{"compound": "YAl3", "space_group": "P6_3/mmc", "system": "randomly located aluminum vacancy defects (V_Al), 6.2 defects per 100 lattice sites, i.e. 8% of the Al sublattice", "method": "DFT (PBEsol)", "minimum Y–Y nearest-neighbor distance [angstrom]": 4.04, "shortest Y–Al distance [angstrom]": 2.96, "minimum Al–Al nearest-neighbor distance [angstrom]": 2.67}